Computed values

With RPBE ΔSCF on r²SCAN+rVV10 geometries, we obtain for a surface Ti atom (bonded to 5 N, and to O of the adsorbate; 0.1 Å above the adsorbate-free surface's top heavy atom; one of 2 alike) beside intact adsorbed MoO2Cl2 on bare TiN(100) (coverage 0.86 per nm²) (remark: its lab check passed, but had no case like this; its calibration, in a metal, may not carry over) a Ti 2p3/2 core-level binding energy (CLBE, Fermi-level reference, aligned to one measured peak) of 455.13 eV.
With vdW-DF2, we obtain for RuCp2 adsorbed on bare W(110) (non-dissociative adsorption, θ = 0.88 nm⁻²) (remark: partly dissociated, with a bond stretched by over 18%) a shortest Ru(adsorbate)-W(surface) bond length of 2.48 angstrom.
Calculations on a Si dangling bond (backed by two Ge and one Si) with added O near the interface of HfO2/SiO2 on Si0.75Ge0.25(001) strained to Si (0.6 Å deep in Si0.75Ge0.25 from interface 4, the bottom (001) face of Si0.75Ge0.25 in contact with SiO2) with HISS (remark: one site in one model; shallow levels aren't counted; a lower structure may be missing; the passivant also bonds to other atoms) yield a stable charge state q for EF anywhere in the Si0.75Ge0.25 band gap of -1 e.
Calculations on RhCl(PF3)2* + Si* -> Rh(PF3)2* + SiCl* on Rh (111) with rev-vdW-DF2 (remark: this method puts whole depositions too far uphill) yield a ΔE_rxn (species adsorbed separately) of -0.12 eV.
Calculations on the CHC overlayer on C54 TiSi2(131) (mixed Si/Ti termination, a < b < c) (1.11 nm² of surface per periodic cell) with r²SCAN+rVV10//rev-vdW-DF2 (remark: not checked against measurements; the surface itself rearranges; at best metastable in rev-vdW-DF2) yield an integral formation energy per adsorbate at 10.9 nm⁻², CH4(g)/H2(g) references of 4.15 eV.
With HSE06-D3(BJ)//r²SCAN+rVV10, we obtain for the reaction SiHCl3(g) → SiHCl2* + Cl* (dissociative adsorption; the two halves go to the two atoms of one dimer) at whichever two nearby dimer atoms give the lowest path (bare Ge and bare Ge) on clean Ge-terminated Si(001)-(2×1) (three Ge layers) (cell cross-section 2.36 nm² parallel to the surface) (remark: not checked against measurements) a pre-reaction adsorption energy, negative when bound of -0.56 eV and a reaction energy ΔE, separated reactants → product of -1.86 eV.
With r²SCAN+rVV10, we obtain for a free-standing (111) film of 8 cation layers cut from polar orthorhombic (Pca21) Hf0.5Zr0.5O2 (polar axis c, Hf and Zr in alternate planes, with 4 × (O replaced by 2 F) on each face per 45 Å² cell) (remark: not checked against measurements) an average bond length d_avg in cation layer 7 counted from the face on the positive side of the polarization of 2.124 angstrom and an average bond length d_avg in cation layer 8 counted from the face on the positive side of the polarization of 2.096 angstrom.
With r²SCAN, we obtain for an In atom (bonded to 5 O; 2.62 Å from the defect) at an O vacancy (charge +2; the missing O was bonded to 2 In, 1 Ga and 1 Zn; nearest metals In at 1.9 Å, Zn at 2.0 Å, Ga at 2.4 Å, In at 2.6 Å and Zn at 3.2 Å) in amorphous In-Ga-Zn oxide (In:Ga:Zn = 1:1:4) (remark: such values missed their lab check, which had only other elements; a learned potential made the glass) a nuclear quadrupole interaction constant C_Q(¹¹⁵In) of -460 MHz and an asymmetry ηQ of the quadrupole coupling tensor of 0.48.
Calculations on HfO2:Nb,N (Pbcn, Nb cation fraction 3.12%, N anion fraction 1.56%) (zero stress, one Hf31NbO63N special quasirandom structure (SQS)) with DFT-LDA (remark: not checked against measurements) yield a shortest axis of the pseudocubic unit cell of 4.878 angstrom, an intermediate pseudocubic lattice constant of 5.144 angstrom and a longest pseudocubic lattice constant of 5.647 angstrom.
Calculations on the gas-phase dissociation Zr(vinyl)(OMe)3 → Zr(vinyl)(OMe)2 + OCH3 with PBE0-D3(BJ)//ωB97X-D3(BJ) (remark: not checked against measurements) yield a bond dissociation energy at 0 K of 4.73 eV.
With CCSD(T)//PBE0-D3(BJ), we obtain for the gas-phase reaction CoEt(CO)4 → CoEt(CO)3 + CO (remark: a large T1 diagnostic) a bond strength as the dissociation enthalpy at T = 298 K of 89.3 kJ mol⁻¹.
Calculations on the Σ37 (750)[001] symmetric tilt grain boundary in fcc Al with r²SCAN yield a largest interstitial void radius, measured to the nearest nucleus of 2.29 angstrom.